HSE06 gives C5Nb4W2 in C2 a density of electronic states g(E) within roughly 0.4 eV on either side of the Fermi level of 0.306 states/eV per atom.
HSE06 predicts that Pb_In (site 3 of 3) in Ag3Ba2GaIn4 in C222 (substituted fraction x = 1/12) has a density of electronic states g(E) within roughly 0.4 eV on either side of the Fermi level of 0.466 states/eV per atom.
optB86b-vdW gives a nanosheet of Br2Cd in R-3m (3 ML) an ionization energy of 7.37 eV.
PBEsol predicts that a (11-20) thin film of CrLiSe2 (thickness ≈ 7 Å, indexed as {110} in the underlying cubic cell, Cu substituted for the outermost Li) has an electron work function of 4.88 eV.
r2SCAN+SOC gives the (11-20) surface of Au2Ga2SnSr in P-3m1 (d_slab = 4.5 Å) an electron work function of 3.98 eV.
AM05 gives neutral Va_F (site 2 of 3) in F6GaPd in P-1 (32 atoms per supercell) a density of electronic states g(E) within roughly 0.4 eV on either side of the Fermi level of 0.443 states/eV per atom.
r2SCAN predicts that a neutral Te vacancy (site 2 of 2) in La8SnBi3Te4 in R-3m (32-atom cell) has a density of electronic states g(E) within roughly 0.4 eV on either side of the Fermi level of 0.487 states/eV per atom.
r2SCAN gives Sr_Y (next to 6 Ag and 4 Au) in Ag3AuY2 in P4mm (substituted fraction x = 1/8) a density of electronic states g(E) within roughly 0.4 eV on either side of the Fermi level of 0.360 states/eV per atom.
MACE-MPA-0 (machine-learned potential) gives Al3Cu2Rh in P4/mmm a mean atomic volume of 13.2 A^3/atom.
r2SCAN+D3(BJ) predicts that a nanosheet of GaS2 in P-1 (3 ML) has a reciprocal of the direction-averaged inverse hole effective mass of 2.948 m0.
PBEsol predicts that a neutral Sn vacancy in SnSiO3 in R-3 (30-atom cell, from the pure elements) has a formation energy E_f of 4.78 eV.
r2SCAN predicts that a nanosheet of GaInSe2 in Pmm2 (2 ML) has an ionization energy of 5.83 eV.
SevenNet-0+D3(BJ) (machine-learned potential) predicts that O6Pb2RuTi in Pm has a highest Γ-point phonon frequency of the simulation cell of 614.0 1/cm.
PET-OMAD-S (machine-learned potential) predicts that neutral H_i in In3Mg12Rh in P4/mmm (32-site supercell, all Δμ = 0 relative to the elemental phases) has a formation energy E_f of -0.05 eV.
HSE06 gives the (11-20) surface of Co3Ni2Rh in P3m1 (d_slab = 5.1 Å) (remark: doubtful: the run may have ended in a false, metastable or unconverged electronic or spin state) an electron work function of 4.28 eV.
PET-OMat-S (machine-learned potential) predicts that a neutral Zn-on-Co antisite (next to 4 Co and 6 Zn) in CaCo5Zn7 in C2 (26-atom cell, from the pure elements) has a formation energy E_f of -0.37 eV.
mBEEF predicts that neutral Zn_i in AlMg6Zn in C2/m (32-site supercell, all Δμ = 0 relative to the elemental phases) (remark: doubtful: it includes the strain energy of another functional's geometry) has a formation energy E_f of 0.82 eV.
r2SCAN predicts that Cr4Nb5Ta7 in P-43m has a density of electronic states g(E) within roughly 0.4 eV on either side of the Fermi level of 1.200 states/eV per atom and an excess enthalpy over a mechanical mixture of Fm-3m Nb3Cr and Fm-3m Ta3Cr of -19.23 meV/atom.
PBEsol gives a (100) thin film of AlGaMn4 (~8 Å thick ({110} of the parent tetragonal lattice), outermost Al replaced by Si) (remark: doubtful) a magnetization M of 0.07 μ_B/atom.
rMS-RPBEl predicts that the (100) surface of BaMg2AuSi in I4mm (4.5 Å film) has an electron work function of 2.34 eV.
r2SCAN predicts that the (10-10) surface of PoY in Fm-3m (d_slab = 7.6 Å) has an average nearest-neighbor distance of 3.098 Å, a slab thickness between the outermost nuclei of 6.625 Å and a minimum atomic pair distance r_min of 3.012 Å.
r2SCAN gives Au4InBiSb2 in I4/mmm a density of electronic states g(E) within roughly 0.4 eV on either side of the Fermi level of 0.440 states/eV per atom.
LDA predicts that Sc5SiSe2S2 in C2/m has a density of electronic states g(E) within roughly 0.4 eV on either side of the Fermi level of 0.421 states/eV per atom and an excess enthalpy over a mechanical mixture of I4/m Sc5SiSe4 and I4/m Sc5SiS4 of 10.59 meV/atom.
r2SCAN predicts that the (11-20) surface of CaZrP2 in R3m (9.4 Å film) has an ionization energy of 3.95 eV.
r2SCAN predicts that Au4Si in C2221 has a density of electronic states g(E) within roughly 0.2 eV on either side of the Fermi level of 0.101 states/eV per atom.
SevenNet-0 (machine-learned potential) gives ScPt2Zn in I-4m2 a mean atomic volume of 16.1 A^3/atom.
PBEsol predicts that neutral Sn_S (next to 3 In and 1 Sn) in In4MnS8Sn in R3m (28 atoms per supercell) (remark: not the ground state) has a mean outward relaxation of the nearest neighbours around the defect of 0.152 Å and a max. displacement of host atoms of 0.448 Å.
r2SCAN predicts that Al3Zn3Zr2 in Pmmm has a mean atomic volume of 16.6 A^3/atom.
HSE06 gives the (010) surface of CdMg2O3 in Cc (d_slab = 15.1 Å) a CBM depth below vacuum of 3.21 eV.
SG4 predicts that Zr_Hf in AlCuHfRh in F-43m (substituted fraction x = 1/8) has a density of electronic states g(E) within roughly 0.4 eV on either side of the Fermi level of 0.571 states/eV per atom.
vdW-DF-cx gives Cs_Ba (9-fold site) in Ba3O9Pt2Sr in P-3m1 (substituted fraction x = 1/6) a density of electronic states g(E) within roughly 0.4 eV on either side of the Fermi level of 0.683 states/eV per atom.
PBEsol predicts that neutral Va_Ta in Fe9NbTa2 in R-3m (36-site supercell, all Δμ = 0 relative to the elemental phases) has a formation energy E_f of 4.24 eV.